HoCoGe3 [Cmmm] by phonons alone in r2SCAN, at 300 K => electron mean free path λ at 300 K (r2SCAN) 3.8 nm
monoclinic NaBa3O2 [P21/m, #11] by phonons alone in r2SCAN, at 300 K (remark: relaxed again into space group Cmcm) => electron mean free path λ at 300 K (r2SCAN) 6.1 nm
Sc4ZnIn3 [Im-3m] by phonons alone in r2SCAN, at 300 K => electron mean free path λ at 300 K (r2SCAN) 9.3 nm
rhombohedral Sr2Pd2Ag15 [R-3m, #166] by phonons alone in r2SCAN, at 300 K => electron mean free path λ at 300 K (r2SCAN) 19.0 nm